{"compound": "CsGeF3", "space_group": "R3m", "method": "DFT-r2SCAN", "magnetic moment [μB per atom]": 0.0}